Simulation summary

MACE-MPA-0 (machine-learned potential) run on BaPtSi (P213), Fe substituting for Pt, 1 in 8 finished: substitution energy E_sub = 2.48 eV
PET-MAD-S 1.6 (machine-learned potential) run on titanium tantalum silicide TiTaSi4 (C2), Mo_Ti, 1 in 5 finished: substitution energy E_sub = 1.23 eV
GGA-PBE run on titanium silicide TiSi (Cmmm), Zr_Ti, 1 in 16 finished: substitution energy E_sub = 0.13 eV
optB88-vdW run on 1T-HfS2 (P-3m1), Ti_Hf, 1 in 9 finished: substitution energy E_sub = 1.08 eV